Computed values

| Compound | Symmetry | Case | experimental value | Functional | Remark | γ_surf [J m⁻²] |
|---|---|---|---|---|---|---|
| SrAuSbTe3 (010) surface | P2_1/m, monoclinic | thickness t = 4.4 Å | - | r²SCAN | - | 0.3 |
| La2FeCoO6 (11-20) surface | R-3, rhombohedral | thickness t = 8.2 Å | - | r²SCAN | - | 1.2 |
| ScV2 (101) surface | I4/mmm, tetragonal | thickness t = 9.0 Å | - | rev-vdW-DF2 | doubtful: it includes the strain energy of another functional's geometry | 2.0 |
| K2CaBr4 (100) surface | C2/m, monoclinic | thickness t = 12.2 Å | - | r2SCAN+D3(BJ)-ATM | - | 0.2 |
| Pd5Au2Zn2 | C2/m | (010) surface, 4.0 Å film | - | HISS | doubtful: it includes the strain energy of another functional's geometry | 1.3 |
| CdHg3Se2Te2 | R3m | (11-20) surface, 8.9 Å film | - | r²SCAN | - | 0.2 |
| BaBi5 (100) surface | Immm, orthorhombic | thickness t = 5.1 Å | - | WC | doubtful: it includes the strain energy of another functional's geometry | 0.3 |
| CsPbCl2Br | P4/mbm | (101) surface, 9.4 Å film | - | SCAN+rVV10 | doubtful: it includes the strain energy of another functional's geometry | 0.2 |
| ScIn2N3 | P3m1 | (11-20) surface, 5.2 Å film | - | PET-MAD-S 1.6 (machine-learned potential) | - | 1.6 |
| FeCo5Ni2 | I4/mmm | (100) surface, 6.9 Å film | - | PBEsol | - | 2.9 |
| Cs2Pd3S4 | Fmmm | (110) surface, 10.8 Å film | - | r2SCAN+rVV10+SOC | doubtful: it includes the strain energy of another functional's geometry | 0.9 |
| Zr6Fe7 | R-3m | (10-11) surface, 4.2 Å film | - | EAM (force field) | - | 2.6 |
| FeIrB (010) surface | Fdd2, orthorhombic | thickness t = 9.7 Å | - | HSE06 | doubtful: it includes the strain energy of another functional's geometry | 1.9 |
| CaScPt2Al | I-4m2 | (100) surface, 10.4 Å film | - | PET-MAD-S 1.6 (machine-learned potential) | - | 1.2 |
| LaAl2C2 | P-3m1 | (10-11) surface, 11.0 Å film | - | vdW-DF3-opt1 | doubtful: it includes the strain energy of another functional's geometry | 1.5 |
| Gd2ZrO5 | Cmcm | (001) surface, 5.4 Å film | - | rigid-ion Morse (force field) | - | 1.1 |
| MnAu8Cu2 (110) surface | C2/m, monoclinic | thickness t = 7.7 Å | - | PBEsol | - | 1.4 |
| MgNbRuAl (110) surface | F-43m, cubic | thickness t = 13.3 Å | - | WC | doubtful: it includes the strain energy of another functional's geometry | 2.1 |
| Ru3CoAl4 (100) surface | I4/mmm, tetragonal | thickness t = 4.2 Å | - | SevenNet-l3i5 (machine-learned potential) | - | 2.1 |
| WPd4Au (110) surface | Pmmm, orthorhombic | thickness t = 9.1 Å | - | SevenNet-0 (machine-learned potential) | - | 1.4 |
| Mo2Al | P-3m1 | (10-11) surface, 6.6 Å film | - | HSE06 | doubtful: it includes the strain energy of another functional's geometry | 2.6 |
| Zr3NbN3 (001) surface | Cmcm, orthorhombic | thickness t = 6.9 Å | - | HSE06 | doubtful: it includes the strain energy of another functional's geometry | 1.7 |
| MgScRhPt (110) surface | F-43m, cubic | thickness t = 4.5 Å | - | r2SCAN+SOC | doubtful: it includes the strain energy of another functional's geometry | 1.5 |
| CeSbTe (100) surface | P4/nmm, tetragonal | thickness t = 8.6 Å | - | r²SCAN | doubtful: the cell isn't fully relaxed | 0.7 |
| AuCu4 | Immm | (010) surface, 3.5 Å film | Cu0.8Au0.2 (alloy): mean surface energy 1.16 J/m² (1123 K) | PET-OMat-S (machine-learned potential) | - | 1.4 |
| ordered BaSe0.5Te0.5 (010) surface | Pmmn, orthorhombic | thickness t = 16.9 Å | - | SevenNet-0 (machine-learned potential) | - | 0.2 |
| MgZn2Se3 (100) surface | I-4m2, tetragonal | thickness t = 8.1 Å | - | HSE03 | doubtful: it includes the strain energy of another functional's geometry | 0.4 |
| Hf5C4N (001) surface | I4/m, tetragonal | thickness t = 6.9 Å | - | r2SCAN+SOC | doubtful: it includes the strain energy of another functional's geometry | 1.9 |
| TiMo8 | C2/m | (010) surface, 4.4 Å film | - | EAM (force field) | - | 2.1 |
| TaPd3 | Pmmn | (100) surface, 11.3 Å film | - | PBEsol | - | 2.0 |
| V3N2 (0001) surface | R-3c, rhombohedral | thickness t = 9.4 Å | - | PET-OMAD-S (machine-learned potential) | - | 3.0 |
| NaAg2TlSe2 (11-20) surface | P-3m1, trigonal | thickness t = 11.1 Å | - | WC | doubtful: it includes the strain energy of another functional's geometry | 0.4 |